DFT results

Crystal, Theory, Remark, Barrier height Φ_Bn [eV]
monolayer PbI2 on 1T-TaS2, r2SCAN+rVV10 with HSE06 band edges, "this method failed a lab check: a barrier's change between two contacts, against spectra", 0.921
monoclinic Bi2In4S9(100) covered by tetragonal TaAs(103), r2SCAN+rVV10 with HSE06 band edges, this method failed a lab check: a barrier's change between two metals on one substrate, 0.11